First-principles data

Calculations on CuVN2 in R-3m with PET-OMAD-S (machine-learned potential) (remark: without LO-TO splitting) yield a highest-frequency Γ mode without LO–TO splitting of 584 cm^-1.